Simulation summary

[harmonic transition-state theory on r2SCAN+rVV10//rev-vdW-DF2] the reaction Me-amd* → CH3NC(CH3)NCH2* + H* on Al/Ru-terminated RuAl(110), Me-amd: N,N'-dimethylacetamidinate (remark: the same calculation in rev-vdW-DF2 missed its lab check on barriers; the slab's lower magnetic state isn't used): lg(k_fwd/s⁻¹) at 200 °C = 9.7, lg(k_fwd/s⁻¹) at 300 °C = 10.2, lg(k_fwd/s⁻¹) at 400 °C = 10.5, log10 of the reverse reaction rate per site in s⁻¹ at unit coverages and 300 °C = 2.8